Calculated properties

formula; symmetry; case; functional; remark; κ_L (300 K, boundary MFP 20 nm) [W/(m·K)]; κ_L (300 K, boundary MFP 100 nm) [W/(m·K)]; κ_L (300 K, boundary MFP 1000 nm) [W/(m·K)]
4H-SiC; P63mc; Ba on Si's site, 4H polytype, quasi-cubic (k) Si site, charge -2, no free-carrier scattering, 1e20 defects/cm³, averaged over directions; HSE06 (partly with r2SCAN force constants) + T-matrix and Boltzmann transport; "the same calculation in r2SCAN missed its lab check on dopants that give free carriers; the defect's scattering is probably a little low; from a small supercell, whose images affect the defect strongly"; 24.0; 48.8; 74.0